| formula | symmetry | system | theory | remark | result | measured |
|---|---|---|---|---|---|---|
| tetragonal MgHfZrPd | P4mm | - | PBEsol | - | Debye temperature from elastic constants 284.4 K | - |
| Ti3Si4C7 | R3m | - | r2SCAN | - | a-axis lattice constant 3.165 Å; lattice parameter c 55.63 Å; ρ 3.510 g/cm3; mean nearest-neighbor separation 1.927 Å | - |
| Rb2LuScS4 | P-3m1 | - | HISS | - | calculated smallest direct gap 4.307 eV | - |
| trigonal WMoSi₂C₄ | P3m1 | +2% uniaxial strain along [0001], other dimensions held | SCAN | - | mean density of states in a window of roughly ±0.2 eV centred on E_F 0.398 states/eV per atom | - |
| rhombohedral MgAcGeBr | R-3m | at 1.5 GPa | HSE06+D3(BJ) | without LO-TO splitting | highest phonon wavenumber at q = 0 (without LO–TO splitting) 297 cm⁻¹ | - |
| tetragonal Sc₄PdHg | P4/mmm | - | HSE06 | - | cell volume per atom 22 Å^3/atom | - |
| trigonal SrPbSO₆ | P312 | - | HSE06 | - | calculated smallest direct gap 3.143 eV | - |
| tetragonal Ca₃Ga₂O₆ | I4/mmm | at 9 GPa | PBEsol | - | cell volume per atom 11 Å^3/atom | - |
| tetragonal ZnSiP₂ | P-4m2 | - | PBEsol | - | calculated energy band gap 0.7 eV | ZnSiP2 (chalcopyrite, I-42d): band gap 2.15 eV (single crystal, 77 K, pseudodirect, lowest of three valence bands, polarized optical absorption) |
| tetragonal Lu₂GeMoO₈ | I-4 | - | PBEsol | - | C33 243.0 GPa; C44 20.92 GPa; Voigt-Reuss-Hill Poisson ratio ν_VRH 0.414; v_L (polycrystal) 5.045 km s⁻¹; shear sound speed (polycrystalline) 1.928 km s⁻¹; Debye temperature from elastic constants 289.9 K | - |
| Ga5N3Sb2 | R3m | - | rMS-RPBEl | - | mean density of states in a window of roughly ±0.2 eV centred on E_F 0.228 states/eV per atom | - |
| trigonal LiHgBiF₆ | P3 | - | SevenNet-l3i5 (machine-learned potential) | - | C44 25.99 GPa; Voigt-Reuss-Hill Poisson ratio ν_VRH 0.320; v_L (polycrystal) 3.224 km s⁻¹; shear sound speed (polycrystalline) 1.659 km s⁻¹; Debye temperature from elastic constants 236.1 K | - |
| hexagonal WTi₂C₂Si | P6₃/mmc | - | WC | - | cell volume per atom 12 Å^3/atom | - |
| RbGaC2O6 | R-3 | on the lattice of RbAlC2O6 | r2SCAN | - | softest optical mode frequency at q = 0 (negative if unstable) 90.05 cm⁻¹; mean high-frequency relative permittivity 2.656; mean long-wavelength refractive index 1.630; birefringence Δn (n_e − n_o) -0.190 | - |
| tetragonal LaRhAsO | P4/nmm | - | r2SCAN | - | E_f -2.2 eV/atom | - |
| tetragonal CuAl₃P₂Se₂ | P-4m2 | - | PBEsol | - | electron band mass 0.40 mₑ | - |
| rhombohedral Mg₃AlGaS₆ | R3m | - | r2SCAN | without LO-TO splitting | highest phonon wavenumber at q = 0 (without LO–TO splitting) 438 cm⁻¹ | - |
| KAuC2 | P4/mmm | - | SevenNet-0 (machine-learned potential) | - | E_f 0.1 eV/atom | - |
| tetragonal RuNi₄Al₅ | P4/mmm | - | HSE06 | - | calculated energy band gap 0.0 eV | - |
| tetragonal Al₃B₂As₅ | I-4m2 | - | PBEsol | without LO-TO splitting | highest phonon wavenumber at q = 0 (without LO–TO splitting) 604 cm⁻¹ | - |
| monoclinic Mg₂Cd₂STe₃ | Cm | -2.4% biaxial strain in the (001) plane | r2SCAN | - | distance from sulfur to the furthest atom in its first coordination sphere 2.591 Å; strain component in the direction normal to (001) 2.888 % | - |
| rhombohedral Ag₃LuBr₆ | R3 | on the lattice of Na3LuBr6 | LDA | - | calculated smallest direct gap 1.839 eV | - |
| tetragonal BeAg₂TiSe₄ | I-4 | at 2 GPa | PBEsol+DMFT | - | largest persistent d-electron local moment in the paramagnet 0.059 μ_B; highest instantaneous on-site magnetic moment of the d electrons 1.492 μ_B | - |
| tetragonal Au₂AlBSe₄ | I-4 | - | r2SCAN | - | ρ 7.210 g/cm3; mean nearest-neighbor separation 2.257 Å; a-axis lattice constant 5.744 Å; lattice parameter c 10.44 Å; average Au-site bond length (4 nearest neighbors) 2.613 Å | - |
| tetragonal Cs₃Ag₂I | P4/mmm | - | PBEsol | - | bulk modulus B_0 10 GPa | - |
| tetragonal Zr₅TiSn₂ | I4/mmm | - | PET-OMat-S (machine-learned potential) | - | softest optical mode frequency at q = 0 (negative if unstable) 59.84 cm⁻¹ | - |
| triclinic Cu₂TlAlS₃Se | P1 | - | r2SCAN | doubtful: the gap is so narrow that the bands may be inverted | electron band mass 0.09 mₑ | - |
| hexagonal PdWP₂ | P6₃/mmc | - | r2SCAN | - | E_f -0.4 eV/atom | - |
| hexagonal SrAuSb | P-6m2 | - | PET-MAD-S 1.6 (machine-learned potential) | without LO-TO splitting | highest phonon wavenumber at q = 0 (without LO–TO splitting) 152 cm⁻¹ | - |
| trigonal Hf₂Sn₃S₄Se₆ | P3m1 | - | HSE06+D3(BJ) | - | cell volume per atom 23 Å^3/atom | - |
| orthorhombic Zr₂Pd₂LiAg | Amm2 | - | HISS | - | cell volume per atom 18 Å^3/atom | - |
| Zr2WS2Se4 | P3m1 | - | r2SCAN+rVV10 | without LO-TO splitting | highest phonon wavenumber at q = 0 (without LO–TO splitting) 340 cm⁻¹ | - |